With CCSD(T)//ωB97X-D3(BJ), we obtain for the gas-phase dissociation ZnEtI → ZnI + C2H5 (remark: not checked against measurements) a bond dissociation energy at 0 K of 2.95 eV. With r2SCAN-D4//ωB97X-D3(BJ), we obtain for the gas-phase dissociation AsMe2(NCO) → AsMe2 + NCO (remark: not checked against measurements) a bond dissociation energy at 0 K of 3.37 eV. Calculations on C2F3Br → CF2CBr + F (gas phase) (parent molecule: bromotrifluoroethylene) with B2GP-PLYP-D3(BJ)//ωB97X-D3(BJ) (remark: not checked against measurements) yield a bond dissociation energy at 0 K of 4.94 eV. With CCSD(T)//ωB97X-D3(BJ), we obtain for the gas-phase dissociation GeH2Br → GeH2 + Br (remark: not checked against measurements) a bond dissociation energy at 0 K of 2.39 eV. With CCSD(T)//ωB97X-D3(BJ), we obtain for the gas-phase dissociation GeMeBr3 → GeMeBr2 + Br (remark: not checked against measurements) a bond dissociation energy at 0 K of 3.37 eV. With ωB97M-V//ωB97X-D3(BJ), we obtain for the gas-phase dissociation TaCl2(OEt) → TaCl(OEt) + Cl (remark: not checked against measurements; spin-contaminated; a ground state's spin is unsure) a bond dissociation energy at 0 K of 4.71 eV. With ωB97M-V//ωB97X-D3(BJ), we obtain for the gas-phase dissociation HiPr-amd → (CH3)2CHNC(CH3)NH + iPr (parent molecule: N,N'-diisopropylacetamidine) (remark: not checked against measurements) a bond dissociation energy at 0 K of 3.40 eV. Calculations on the gas-phase dissociation CF3CH2OH → CF3 + CH2OH (parent molecule: 2,2,2-trifluoroethanol) with r2SCAN-D4//ωB97X-D3(BJ) (remark: not checked against measurements) yield a bond dissociation energy at 0 K of 3.72 eV.